Calculated properties

compound & symmetry & case & theory & remark & result \\
\hline
gaseous NbS⁻ & - & triplet, anion of: niobium monosulfide & B2GP-PLYP-D3(BJ)//ωB97X-D3(BJ) & a ground state's spin is unsure & change in electronic energy from triplet to quintet 0.29 eV \\
gaseous CoFCl⁺ & - & quintet, cation of: chlorofluorocobalt & ωB97X-D3(BJ) & - & Hirshfeld atomic charge of Co 0.96 e; Hirshfeld atomic charge of F -0.13 e; Hirshfeld atomic charge of Cl 0.17 e; net Hirshfeld spin population at the Co site 3.10; net Hirshfeld spin population at the F site 0.34; net Hirshfeld spin population at the Cl site 0.56 \\
monoclinic ZrO2 & P21/c & Fe on Zr's site, in its lowest form at each charge & DFT-r2SCAN & the spin is unsure; not checked against measurements & V$_{rel}$ (q = 0) -2.8 Å3 \\
La2O3 & P-3m1 & A-type structure, in tension along [0001], other stresses relaxed & HSE06 on r2SCAN geometries & on a coarse k-mesh that may miss the band edges & E$_g$ at σ$_{max}$(r2SCAN) 5.52 eV \\
pristine (001) facet of m-HfO$_2$ & - & surface O atom (bonded to 2 Hf, and to Ti of the adsorbate; 0.3 Å above the adsorbate-free surface's top heavy atom; one of 2 alike) beside reacted TiCl4 (split into Cl3Ti (on Hf and O) and Cl (on Hf)), coverage 0.95 per nm² & r2SCAN+rVV10 & the surface is metastable, as it has a lower form; other products may be lower & minimum O–Hf bond length 2.06 Å; longest O–Hf bond 2.24 Å; O(surface)-Ti(adsorbate) bond distance 1.82 Å \\
gaseous InMe2(acac)⁺ & - & doublet, cation of: (acetylacetonato)dimethylindium & ωB97X-D3(BJ) & - & zero-point vibrational energy (ZPVE) 4.983 eV \\
Ta(NH$_2$)Br$_3$(ads) → Ta(NH)Br$_3$(ads) + H(ads) on ε-TaN(10$\bar{1}$1) (N termination) & - & - & rev-vdW-DF2 & this method missed its lab check & intrinsic activation energy of the surface step, from the adsorbed reactant 0.95 eV \\
two-atom system of uncharged Mn and Cd in free space & - & lowest electronic state found, classical scattering by the repulsive part of the potential, by centre-of-mass energy & scalar-relativistic CCSD(T) & not checked against measurements; less sure, as one determinant describes the pair poorly & σ$_m$ at 100 eV 4.38 Å²; σ$_m$ at 300 eV 2.61 Å²; σ$_m$ at 1000 eV 1.41 Å²; σ$_m$ at 3000 eV 0.754 Å² \\
ZnTe & - & P incorporated on the Zn sublattice & DD-RSH-CAM & - & nearest-neighbour P–Te distance, charge state +1 2.59 Å; magnitude of the P displacement from its lattice site for defect charge +1 0.17 Å; nearest-neighbour P–Te distance, charge state 0 2.57 Å; magnitude of the P displacement from its lattice site for defect charge 0 0.85 Å; nearest-neighbour P–Te distance, charge state -1 2.56 Å; magnitude of the P displacement from its lattice site for defect charge -1 1.15 Å \\
O-doped (11$\bar{2}$1)[1$\bar{1}$00] symmetric tilt grain boundary in hcp Ru & - & 1.19 solute atoms per nm² & DFT-PBEsol & the same calculation in r2SCAN missed its lab check & impurity segregation energy at its preferred segregation site, relative to its preferred site in bulk ruthenium (negative if bound) -0.64 eV \\
beta-Ga$_2$O$_3$ & #12 & interstitial C, net spin 0 μB at charge +4 and 1 μB at charge +3 & HSE06 + one-dimensional multiphonon theory & one charge is never the lowest (negative U); from an extrapolated curve; near or past the s-wave limit, so it only shows fast capture; such values missed their lab check badly, and real capture can be far faster & direct non-radiative multiphonon capture cross-section for electrons at 300 K, defect initially in charge state +4 8.3e-13 cm²; direct non-radiative multiphonon capture cross-section for electrons at 150 K, defect initially in charge state +4 1.2e-12 cm²; direct non-radiative multiphonon capture cross-section for electrons at 450 K, defect initially in charge state +4 6.7e-13 cm²; direct multiphonon electron capture coefficient at 300 K for the defect in charge state +4 1.9e-05 cm³/s; thermal activation energy of σ$_n$ near 300 K, electron capture at q = +4 -0.01 eV \\
Cu (fcc) sigma-9 (221)[1$\bar{1}$0] symmetric tilt boundary containing W & - & one solute atom per 0.77 nm² & DFT-PBEsol & only its sign in r2SCAN was checked against measurements & ΔW$_{sep}$ per solute atom (Rice-Wang), solute at the most stable site of either fracture surface, negative for embrittlement 0.00 eV \\
α-cristobalite SiO2(101) with 4.9 single silanols per nm² & - & surface O atom (bonded to 2 Si; 1.3 Å below the surface's top heavy atom; one of 4 alike) & PBEsol ΔSCF on r2SCAN+rVV10 geometries & its lab check passed, but had no case like this & O 1s binding energy (referenced to the vacuum level, calibrated to one measured line) 538.13 eV; XPS chemical shift of O 1s from the substrate component 0.19 eV \\
gas-phase reaction Co(acac)(C4H6) → Co(C4H6) + acac & - & C4H6: butadiene, acac: acetylacetonato & a collision-limit estimate on CCSD(T)//PBE0-D3(BJ) & not checked against measurements; a ground state's spin is unsure; a large T1 diagnostic & log10 k$_∞$ (s⁻¹), upper bound, 200 °C -29.3; log10 k$_∞$ (s⁻¹), upper bound, 300 °C -20.6; log10 k$_∞$ (s⁻¹), upper bound, 400 °C -14.5 \\
bare (111)-oriented iridium surface & - & N atom (bonded to 2 C and Ti) of intact adsorbed Ti(NMe2)4, coverage 0.98 per nm² & r2SCAN ΔSCF on r2SCAN+rVV10 geometries & its lab check passed, but had no case like this; the hole is probably overscreened in this small cell; a charge-transfer final state, so the main line may lie higher & N 1s core-level binding energy (CLBE, Fermi-level reference, aligned to one measured peak) 397.71 eV \\
amorphous In$_3$GaZn$_2$O$_8$ capped with amorphous Al$_2$O$_3$ & - & Ga atom (bonded to 4 O at 1.79 to 1.89 Å; 2.5 Å from the defect's centre; 0.7 Å into the amorphous In3GaZn2O8 from the interface) at an O vacancy with added H (charge +3; 2.2 Å into the amorphous In3GaZn2O8 from the interface) in a stack & r2SCAN ΔSCF on HSE06 geometries & atoms' shifts narrowly missed their lab check; one small model of the interface; includes a wider rearrangement of the stack; atoms move off their sites; the passivant doesn't stay bonded at the defect & Ga 2p binding energy shift with respect to the same atom without the defect 0.75 eV \\
amorphous In-Ga-Zn oxide (In:Ga:Zn = 4:1:1) & - & O atom (bonded to 3 In; 3.14 Å from the defect) at interstitial H (charge -1; as H on metal; nearest metals Zn at 1.6 Å, In at 1.8 Å, In at 3.0 Å, Ga at 3.2 Å and In at 3.2 Å) & HSE06 on r2SCAN geometries & such values missed their lab check; a learned potential made the glass; usually not the lowest form at this charge & C_Q (e²qQ/h) of ¹⁷O 4.74 MHz \\
oxygen vacancy in amorphous In–Ga–Zn–O (In:Ga:Zn = 2:1:2) & - & mean over samples & HISS & a learned potential made the glass; not checked against measurements & activation energy for long-range migration out of the deepest trap site, charge +2 1.60 eV \\
Rh_6 cluster on monolayer MoSe$_2$ & - & lowest flat-lying form & r2SCAN+rVV10 & the flat form isn't level & shortest Rh-Rh distance in the cluster 2.49 Å; shortest bond length to surface Se 2.30 Å; total Bader charge of the cluster 0.04 e; cluster-projected net spin moment, Hirshfeld scheme 3.6 μB; metal–support adhesion energy of the whole cluster, with the free cluster held in its adsorbed shape (positive if bound) 8.01 eV \\
OH-terminated amorphous Al$_2$O$_3$ (7.2 OH nm⁻²) & - & reaction Mo(MeCp)(CO)2(NO) → Mo(MeCp)(CO)(NO)* + CO (Mo(MeCp)(CO)2(NO) = dicarbonyl(methylcyclopentadienyl)(nitrosyl)molybdenum) at a full inhibitor layer of bis(dimethylamino)dimethylsilane (bound by SiMe2(NMe2)2 + H* → SiC4H12N* + C2H7N; 1.8 per nm²), 1.11 nm² cell & r2SCAN+rVV10 & not checked against measurements; an unconfirmed saddle; one patch of a glass that a learned potential made; the slab has a lower form & ΔE‡ relative to the separated reactants 1.35 eV; E$_a$ from the adsorbed state 2.00 eV; ΔE$_{TS}$ = E$_{TS}$(with inhibitor) − E$_{TS}$(without inhibitor), best site on each surface 1.25 eV \\
3C-SiC & - & defect pair of O incorporated on the C sublattice and O incorporated on the C sublattice, in its lowest form at each charge & DFT-HSE06 & the pair may not be bound; not checked against measurements & lowest principal value of the defect elastic dipole, q = +4, Fermi energy at the valence-band maximum (expansion positive) -3.2 eV; middle of the three eigenvalues of the elastic dipole P, charge state q = +4, Fermi level pinned at the VBM, P > 0 for expansion -2.1 eV; largest principal value of the elastic dipole tensor in charge state +4 with the Fermi level at the VBM (positive for lattice expansion) 2.0 eV \\
AlN & - & defect pair of Ge incorporated on the Al sublattice and Si incorporated on the Al sublattice, in its lowest form at each charge & DD-r2SCAN & the pair may not be bound; its two charges lie on unlike sites or axes; not checked against measurements & E(+2/0) - E$_{VBM}$ 4.70 eV; pressure dependence of the (+2/0) level above E$_V$, d(E$_T$ − E$_V$)/dP 22 meV/GPa; d[E$_C$ − ε(+2/0)]/dP 21 meV/GPa \\
gas-phase dissociative electron attachment e⁻ + GeMe3(OCH2CF3) → GeMe2(OCH2CF3)⁻ + CH3 & - & - & ωB97M-V//ωB97X-D3(BJ) & not checked against measurements & thermodynamic threshold energy at 0 K 1.47 eV \\
the reaction Rh(acac)(cod)(g) + 3/4 AlH3(N(CH3)3)(g) → Rh(s) + 3/4 AlH3(g) + CH2CO(g) + 23/4 C2H4(g) + 3/4 HCN(g) + CO(g) & - & acac: acetylacetonate, cod: 1,5-cyclooctadiene & r2SCAN+rVV10//rev-vdW-DF2 & this method missed its lab check, putting depositions too far uphill & ΔE$_{elec}$ of reaction 8.90 eV; free energy change of the reaction at 200 °C, 1 bar of each gas 1.99 eV; free energy change of the reaction at 300 °C, 1 bar of each gas 0.71 eV; free energy change of the reaction at 400 °C, 1 bar of each gas -0.56 eV \\
isolated slab with 6 metal-atom layers built from bulk P42/nmc HfO$_2$ in the (101) orientation & - & indexed on a 3.6 × 3.6 × 5.2 Å cell, bare, doped with 2 Y for Hf and 1 O vacancy per 45 Å² cell, dopants in the middle layers & PBEsol on r2SCAN+rVV10 geometries & not checked against measurements; the doped film is only metastable & energy of solution of cubic bixbyite Y$_2$O$_3$ with formation of monoclinic HfO$_2$ -0.202 eV per Y; magnitude of the change in the vacuum-level step ΔE$_{vac}$ due to doping 0.37 eV \\
monolayer MoSe$_2$ on monolayer WSe$_2$ at 0° twist with AbA CaC stacking & - & sites lettered from the bottom, anions in capitals, strained to a common lattice, doped by two symmetric gates, carriers at 300 K, atoms held fixed & DFT (LDA) & not checked against measurements & fraction of holes in layer 1 from the bottom at p = 3×10¹³ cm⁻² 0.58; fraction of holes in layer 2 from the bottom at p = 3×10¹³ cm⁻² 0.42; fraction of holes in layer 1 from the bottom at p = 1×10¹³ cm⁻² 0.58; fraction of holes in layer 2 from the bottom at p = 1×10¹³ cm⁻² 0.42; fraction of holes in layer 1 from the bottom at p = 0.3×10¹³ cm⁻² 0.58; fraction of holes in layer 2 from the bottom at p = 0.3×10¹³ cm⁻² 0.42 \\
single Mo adatom on the Mo_0.75Cu_0.25 surface alloy on Mo(110) (alloyed in the top layer only) & - & - & RPBE & not checked against measurements; the added element's arrangement is assumed & surface migration energy by the hopping mechanism, easiest direction 0.999 eV; adatom–substrate atom exchange barrier 1.012 eV \\
Si & - & interstitial Nb, charge 0, spin 1/2, about C3v symmetry & DD-PBE0 on HSE06 geometries & sensitive to the k-mesh & total spin-up minus spin-down population of the Nb atoms 0.34 electrons; total spin-up minus spin-down population of the Si atoms 0.66 electrons \\
gaseous ReMe3 & - & name: trimethylrhenium & ωB97X-D3(BJ) & - & Hirshfeld atomic charge of Re 0.27 e; Hirshfeld charge q(CH3) of each methyl ligand -0.08 e; net Hirshfeld spin population at the Re site 1.80; Hirshfeld ρ$_s$ per Me ligand 0.07 \\
gaseous Cu(dmap)2 & - & dmap: 1-dimethylamino-2-propoxide & ωB97X-D3(BJ) & - & permanent dipole moment 0.18 D \\
amorphous InGaZnO4 of low density (4.75 g/cm³) & - & O atom (bonded to 2 Ga and 1 Zn at 1.81 to 1.93 Å), defect-free, quenched sample 4 & HSE06 on r2SCAN geometries & such values missed their lab check; a learned potential made the glass & C_Q (e²qQ/h) of ¹⁷O 4.50 MHz \\
gas-phase dissociative ionization e⁻ + GeCl2(SMe2) → GeCl(SMe2)⁺ + Cl + 2 e⁻ & - & - & r2SCAN-D4//ωB97X-D3(BJ) & not checked against measurements & thermodynamic threshold energy at 0 K 10.37 eV \\